Computed values

- S-substitutional Se in freestanding ML GaS: DFT-HSE06 (remark: such sites, shapes and spins missed their lab check) net spin polarization N_↑ − N_↓ in the +1 charge state 1 μB, nearest-neighbour Se–Ga distance in charge state +1 2.44 angstrom, Bader (QTAIM) charge of the Se atom, q = +1 -0.70 e, net spin polarization N_↑ − N_↓ in the 0 charge state 0.0 μB, nearest-neighbour Se–Ga distance in charge state 0 2.45 angstrom, Bader (QTAIM) charge of the Se atom, q = 0 -0.75 e